First-principles data

Task: estimate the r²SCAN+rVV10 result for the C$_{12}$H$_{12}$HoNaO$_{12}$ (0 0 1) surface (C222$_1$, no. 20) (top layer O, then O and O) (remark: 4f levels left out).
Answer: position of filled surface states above the valence band edge 0.11 eV and mean in-plane tensile surface stress -0.1 N/m

Q: What does r2SCAN meta-GGA give for the Sr$_3$MoN$_4$ (1 1 0) surface (C2/c, no. 15) (top layer half a plane of N, then N)?
A: The position of filled surface states above the valence band edge is 0.61 eV and the mean in-plane tensile surface stress is 0.4 N/m.

Task: estimate the r²SCAN+rVV10 result for the C$_2$H$_5$CdN$_3$O$_5$S (1 1 0) surface (P$\bar{1}$, no. 2) (top layer H, then H, H, H, O, O, CN and H).
Answer: position of filled surface states above the valence band edge 0.30 eV, depth of empty surface states below the conduction band minimum 0.21 eV and mean in-plane tensile surface stress 0.0 N/m

Task: estimate the r2SCAN meta-GGA result for the (3 3 1) surface plane of hieratite (potassium hexafluorosilicate) (top layer 2 F, then KF).
Answer: position of filled surface states above the valence band edge 0.42 eV and mean in-plane tensile surface stress 0.1 N/m

Task: estimate the r2SCAN meta-GGA result for the SrGa$_4$O$_7$ (3 1 $\bar{1}$) surface (C2/c, no. 15) (top layer O, then GaO).
Answer: position of filled surface states above the valence band edge 0.74 eV, depth of empty surface states below the conduction band minimum 0.13 eV and mean in-plane tensile surface stress 0.0 N/m

Q: What does r²SCAN+rVV10 give for the C$_{12}$H$_{12}$CdN$_{12}$ (1 1 0) surface (P$\bar{1}$, no. 2) (top layer H, then H and N)?
A: The position of filled surface states above the valence band edge is 0.38 eV and the mean in-plane tensile surface stress is 0.2 N/m.

Q: What does r2SCAN meta-GGA give for the (100) surface of jeppeite (K2Ti6O13) (C2/m) (ending in half a plane of O over K)?
A: The position of filled surface states above the valence band edge is 0.13 eV and the mean in-plane tensile surface stress is -0.5 N/m.

Q: What does r2SCAN meta-GGA give for the bismuth octaborate (1 0 1) surface (P$\bar{1}$, no. 2) (top layer B, then half a plane of O, half a plane of B, half a plane of O, O and O)?
A: The position of filled surface states above the valence band edge is 0.51 eV, the depth of empty surface states below the conduction band minimum is 0.15 eV and the mean in-plane tensile surface stress is -0.2 N/m.

Task: estimate the r²SCAN+rVV10 result for the manganese gallium selenide (1 1 0) surface (P$\bar{4}$2m, no. 111) (top layer half a plane of MnSe$_2$, then Se).
Answer: position of filled surface states above the valence band edge 0.51 eV and mean in-plane tensile surface stress 0.4 N/m

Task: estimate the r²SCAN+rVV10 result for the BaSb$_2$F$_8$ (1 1 $\bar{1}$) surface (C2/m, no. 12) (top layer F, then 2 F).
Answer: position of filled surface states above the valence band edge 0.16 eV and mean in-plane tensile surface stress -1.0 N/m

Task: estimate the r2SCAN meta-GGA result for the ordered Ga$_{0.5}$Al$_{1.5}$O$_3$ (10$\bar{1}$4) surface (R$\bar{3}$, no. 148) (top layer 4 O, then GaAl$_3$).
Answer: position of filled surface states above the valence band edge 0.63 eV, depth of empty surface states below the conduction band minimum 0.94 eV and mean in-plane tensile surface stress 0.9 N/m

Q: What does r2SCAN meta-GGA give for the sodium orthothioborate (1 0 $\bar{1}$) surface (C2/c, no. 15) (top layer Na, then S)?
A: The position of filled surface states above the valence band edge is 0.19 eV and the mean in-plane tensile surface stress is 0.2 N/m.

Q: What does r2SCAN meta-GGA give for the Ba$_2$Ag$_2$CoO$_2$Se$_2$ (1 0 5) surface (I4/mmm, no. 139) (top layer half a plane of O, then Ag)?
A: The position of filled surface states above the valence band edge is 0.40 eV and the mean in-plane tensile surface stress is -0.5 N/m.

Task: estimate the r²SCAN+rVV10 result for the Ba$_7$B$_4$S$_{13}$ (0 0 1) surface (C2/c, no. 15) (top layer half a plane of S, then S).
Answer: position of filled surface states above the valence band edge 0.43 eV and mean in-plane tensile surface stress 0.2 N/m

Q: What does r²SCAN+rVV10 give for the manganese bismuth selenide (3 1 $\bar{2}$) surface (C2/m, no. 12) (top layer Se, then Bi)?
A: The position of filled surface states above the valence band edge is 0.12 eV and the mean in-plane tensile surface stress is 0.3 N/m.

Q: What does r²SCAN+U give for the K$_2$Co(HPO$_3$)$_2$·2H$_2$O (1 0 0) surface (C2/m, no. 12) (top layer H, then K)?
A: The position of filled surface states above the valence band edge is 0.16 eV and the mean in-plane tensile surface stress is 0.2 N/m.

Task: estimate the r²SCAN+rVV10 result for the (10-14) surface of KPrS2 (R-3m) (ending in S over KPr) (remark: 4f levels left out).
Answer: position of filled surface states above the valence band edge 0.17 eV and mean in-plane tensile surface stress 0.5 N/m

Task: estimate the r2SCAN meta-GGA result for the Al$_4$TiO$_8$ (2 0 $\bar{1}$) surface (C2/m, no. 12) (top layer O, then Al).
Answer: position of filled surface states above the valence band edge 0.85 eV and mean in-plane tensile surface stress 1.5 N/m

Q: What does r2SCAN meta-GGA give for the LiGdCl$_4$ (1 1 2) surface (I4$_1$/a, no. 88) (top layer Cl, then 2 Cl)?
A: The position of filled surface states above the valence band edge is 0.30 eV and the mean in-plane tensile surface stress is 1.0 N/m.

Task: estimate the r2SCAN meta-GGA result for the SrCu$_2$(SeO$_3$)$_2$Cl$_2$ (1 0 1) surface (P2$_1$, no. 4) (top layer CuCl, then SeO).
Answer: position of filled surface states above the valence band edge 0.12 eV and mean in-plane tensile surface stress -0.2 N/m

Q: What does r2SCAN meta-GGA give for the (0001) surface of Ba3InRu2O9 (P63/mmc) (ending in half a plane of In over 3 O)?
A: The position of filled surface states above the valence band edge is 0.11 eV and the mean in-plane tensile surface stress is 0.8 N/m.

Task: estimate the r2SCAN meta-GGA result for the SrCuV$_2$O$_7$ (1 0 1) surface (Pnma, no. 62) (top layer 2 O, then Cu (out of CuV), V (out of CuV), 2 O and 2 O).
Answer: position of filled surface states above the valence band edge 0.18 eV, depth of empty surface states below the conduction band minimum 0.26 eV and mean in-plane tensile surface stress -0.1 N/m

Task: estimate the r2SCAN meta-GGA result for the (130) surface of BiCd2O2(AsO4) (Cmc21) (ending in CdO over O).
Answer: position of filled surface states above the valence band edge 0.52 eV and mean in-plane tensile surface stress -0.1 N/m

Task: estimate the r2SCAN meta-GGA result for the (01-15) surface of Ba3Ta2O8 (R-3m) (ending in O over 2 O).
Answer: position of filled surface states above the valence band edge 0.35 eV, depth of empty surface states below the conduction band minimum 0.23 eV and mean in-plane tensile surface stress 0.8 N/m

Task: estimate the r²SCAN+rVV10 result for the (100) surface of C6H8KN5O2 (C2/c) (ending in H over H and H).
Answer: position of filled surface states above the valence band edge 0.20 eV and mean in-plane tensile surface stress 0.1 N/m

Q: What does r²SCAN+U give for the BaMnP$_2$O$_7$ (0 0 1) surface (P$\bar{1}$, no. 2) (top layer BaO, then PO$_2$)?
A: The position of filled surface states above the valence band edge is 0.53 eV and the mean in-plane tensile surface stress is -0.4 N/m.

Task: estimate the r²SCAN+U result for the BaTm$_2$CoO$_5$ (1 0 0) surface (Pnma, no. 62) (top layer 2 O, then Tm) (remark: 4f levels left out).
Answer: position of filled surface states above the valence band edge 0.24 eV and mean in-plane tensile surface stress -0.1 N/m

Q: What does r2SCAN meta-GGA give for the lanthanum indate (11$\bar{2}$0) surface (P6$_3$/mmc, no. 194) (top layer LaInO$_3$, then LaInO$_3$)?
A: The position of filled surface states above the valence band edge is 0.39 eV and the mean in-plane tensile surface stress is 0.6 N/m.

Task: estimate the r2SCAN meta-GGA result for the w-aluminum nitride (11$\bar{2}$0) surface (top layer AlN, then AlN).
Answer: position of filled surface states above the valence band edge 0.12 eV, depth of empty surface states below the conduction band minimum 0.99 eV and mean in-plane tensile surface stress -0.9 N/m

Task: estimate the r2SCAN meta-GGA result for the SrSnTeO$_6$ (11$\bar{2}$2) surface (P312, no. 149) (top layer O, then O).
Answer: position of filled surface states above the valence band edge 0.88 eV, depth of empty surface states below the conduction band minimum 0.13 eV and mean in-plane tensile surface stress 0.5 N/m

Q: What does r2SCAN meta-GGA give for the gadolinium pyrogermanate (1 1 0) surface (C2/m, no. 12) (top layer 2 O, then Gd)?
A: The position of filled surface states above the valence band edge is 0.45 eV and the mean in-plane tensile surface stress is 1.3 N/m.

Q: What does r2SCAN meta-GGA give for the (010) surface of SiO2 (Cc) (ending in O over Si)?
A: The position of filled surface states above the valence band edge is 2.86 eV, the depth of empty surface states below the conduction band minimum is 1.08 eV and the mean in-plane tensile surface stress is 0.8 N/m.